* Zn₂HgCdMg₂Te₆ [C2]: PBEsol average distance from Hg to its 4 nearest neighbors 2.809 angstrom, average distance from Cd to its 4 nearest neighbors 2.797 angstrom